First-principles data

## TiF(NH₂) + F⁺ + 2e⁻ channel in the electron ionization of gas-phase TiF₂(NH₂)
PBE0-D3(BJ)//ωB97X-D3(BJ) results
remark: not checked against measurements
thermochemical threshold energy at 0 K: 23.80 eV

## CrO(OH) + O⁺ + 2e⁻ channel in the electron ionization of gas-phase CrO₂(OH)
r2SCAN-D4//ωB97X-D3(BJ) results
remark: not checked against measurements; the double hybrid and the other functionals disagree
thermochemical threshold energy at 0 K: 18.95 eV

## dissociative attachment process e + SiOFBr → Br + SiOF⁻ in the gas phase
ωB97M-V//ωB97X-D3(BJ) results
remark: not checked against measurements
thermochemical threshold energy at 0 K: 0.62 eV

## gas-phase dissociative electron attachment e⁻ + MoO2EtCl → Mo(O)EtCl + O⁻
r2SCAN-D4//ωB97X-D3(BJ) results
remark: not checked against measurements; a ground state's spin is unsure
thermochemical threshold energy at 0 K: 5.34 eV

## gas-phase dissociative electron attachment e⁻ + Hf(NMe2)(OH)2 → Hf(NMe2)(OH)⁻ + OH
PBE0-D3(BJ)//ωB97X-D3(BJ) results
remark: not checked against measurements
thermochemical threshold energy at 0 K: 5.26 eV

## gas-phase electron-impact dissociative ionization e + HNC → CN⁺ + H + 2e, parent molecule: hydrogen isocyanide
B2GP-PLYP-D3(BJ)//ωB97X-D3(BJ) results
remark: this method's mean absolute error is over its lab check's limit
thermochemical threshold energy at 0 K: 18.86 eV

## gas-phase dissociative electron attachment e⁻ + Hhfac → CF3C(OH)CC(O)CF3⁻ + H, parent molecule: hexafluoroacetylacetone (enol)
PBE0-D3(BJ)//ωB97X-D3(BJ) results
remark: not checked against measurements
thermochemical threshold energy at 0 K: 1.75 eV

## the gas-phase dissociative ionization e⁻ + SnMe3(NC4H8) → SnMe3 + NC4H8⁺ (rearranged) + 2 e⁻, ligand: pyrrolidino
ωB97M-V//ωB97X-D3(BJ) results
remark: not checked against measurements
thermochemical threshold energy at 0 K: 7.88 eV

## gas-phase electron-impact dissociative ionization e + C₃H₆ → CH₃CCH₂⁺ + H + 2e, parent molecule: propene
CCSD(T)//ωB97X-D3(BJ) results
thermochemical threshold energy at 0 K: 12.13 eV

## the gas-phase dissociative ionization e⁻ + As(NMe2)3 → As(NMe2)2⁺ + NMe2 + 2 e⁻
r2SCAN-D4//ωB97X-D3(BJ) results
remark: not checked against measurements
thermochemical threshold energy at 0 K: 7.96 eV

## CCl₂CH + Cl⁺ + 2e⁻ channel in the electron ionization of gas-phase C₂HCl₃, parent molecule: trichloroethylene
r2SCAN-D4//ωB97X-D3(BJ) results
thermochemical threshold energy at 0 K: 16.93 eV

## gas-phase electron-impact dissociative ionization e + POBr₂ → PBr₂⁺ + O + 2e
PBE0-D3(BJ)//ωB97X-D3(BJ) results
remark: not checked against measurements
thermochemical threshold energy at 0 K: 13.27 eV

## gas-phase electron-impact dissociative ionization e + Si₂H₃ → SiHSiH⁺ + H + 2e, parent molecule: disilenyl radical
r2SCAN-D4//ωB97X-D3(BJ) results
remark: not checked against measurements
thermochemical threshold energy at 0 K: 10.25 eV

## gas-phase dissociative electron attachment e⁻ + InMeCl → InMe⁻ + Cl
PBE0-D3(BJ)//ωB97X-D3(BJ) results
remark: not checked against measurements
thermochemical threshold energy at 0 K: 2.62 eV

## dissociative electron attachment to gas-phase Mo(PF₃)₅ producing Mo(PF₃)₄⁻ and PF₃
r2SCAN-D4//ωB97X-D3(BJ) results
remark: not checked against measurements
thermochemical threshold energy at 0 K: -0.65 eV

## RuO₂F + F⁺ + 2e⁻ channel in the electron ionization of gas-phase RuO₂F₂
r2SCAN-D4//ωB97X-D3(BJ) results
remark: not checked against measurements
thermochemical threshold energy at 0 K: 20.89 eV

## gas-phase dissociative ionization e⁻ + SiMe3(SH) → SiMe3 + SH⁺ + 2 e⁻
PBE0-D3(BJ)//ωB97X-D3(BJ) results
remark: not checked against measurements
thermochemical threshold energy at 0 K: 14.30 eV

## gas-phase dissociative ionization e⁻ + B(NHMe)3 → B(NHMe)2 + NHMe⁺ (rearranged) + 2 e⁻
ωB97M-V//ωB97X-D3(BJ) results
remark: not checked against measurements
thermochemical threshold energy at 0 K: 11.08 eV

## H⁻ formation from gaseous InH₂F by electron-induced ion-pair dissociation, leaving InHF⁺
r2SCAN-D4//ωB97X-D3(BJ) results
remark: not checked against measurements
thermochemical threshold energy at 0 K: 9.91 eV

## gas-phase ion-pair formation e⁻ + AlMe(NMe2)2 → Al(NMe2)2⁺ + CH3⁻ + e⁻
r2SCAN-D4//ωB97X-D3(BJ) results
remark: not checked against measurements
thermochemical threshold energy at 0 K: 9.86 eV

## gas-phase dissociative ionization e⁻ + Sn(dmamp)2 → Sn(dmamp)⁺ + dmamp + 2 e⁻, dmamp: 1-dimethylamino-2-methyl-2-propoxo
PBE0-D3(BJ)//ωB97X-D3(BJ) results
remark: not checked against measurements
thermochemical threshold energy at 0 K: 9.07 eV

## the gas-phase dissociative ionization e⁻ + VF4 → VF3⁺ + F + 2 e⁻
r2SCAN-D4//ωB97X-D3(BJ) results
remark: not checked against measurements; a structure keeps a stray imaginary mode
thermochemical threshold energy at 0 K: 14.70 eV

## the gas-phase dissociative electron attachment e⁻ + C5F12 → n-C3F7⁻ + C2F5, parent molecule: perfluoropentane
r2SCAN-D4//ωB97X-D3(BJ) results
remark: not checked against measurements
thermochemical threshold energy at 0 K: 1.58 eV

## the gas-phase dissociative electron attachment e⁻ + InMeI → InI⁻ + CH3
ωB97M-V//ωB97X-D3(BJ) results
remark: not checked against measurements
thermochemical threshold energy at 0 K: 0.02 eV